Formula  Symmetry  System  Functional  Result
NbCo2Ni  P4/mmm  Zr substituting for Nb, 25% Zr  PBEsol  lattice constant a 3.654 Å; lattice constant c 3.545 Å; mean distance from the doped site to its 12 nearest neighbours 2.589 Å; change in volume per atom 1.683 %
TiTaW<sub>2</sub>  Pmmm  substitutional hafnium on the tantalum site (Hf<sub>Ta</sub>), 1/8 substitution  PBEsol  lattice constant a 3.173 Å; lattice constant b 4.488 Å; lattice constant c 4.533 Å; mean distance from the doped site to its 8 nearest neighbours 2.788 Å; change in volume per atom 0.491 %
NiPt  R-3m  -  LDA  lattice constant a 2.666 Å; lattice constant c 12.42 Å
HfTi<sub>3</sub>O<sub>8</sub>  Cm  -  PBEsol  lattice constant a 12.43 Å; lattice constant b 3.798 Å; lattice constant c 6.633 Å; β of the conventional cell 107.1 °
SnGeSi<sub>8</sub>  Cm  -  PBE  lattice constant a 6.860 Å; lattice constant b 3.964 Å; lattice constant c 16.40 Å; density 3.128 g/cm³; mean distance to the nearest neighbour 2.393 Å; mean distance from Sn to its 4 nearest neighbours 2.542 Å
lithium fluoride (LiF)  -  substitutional sulfur on the fluorine site (S<sub>F</sub>), 1/27 substitution  r²SCAN  lattice constant a 4.062 Å; mean distance from the doped site to its 6 nearest neighbours 2.255 Å; change in volume per atom 5.458 %
Al<sub>3</sub>NP<sub>2</sub>  C222  substitutional oxygen on the nitrogen site (O<sub>N</sub>), 1/4 substitution  PBEsol  lattice constant a 5.137 Å; lattice constant b 15.23 Å; lattice constant c 5.065 Å; mean distance from the doped site to its 4 nearest neighbours 2.056 Å; change in volume per atom 0.459 %
LiIn<sub>2</sub>  P-3m1  -  PBE  lattice constant a 3.343 Å; lattice constant c 7.221 Å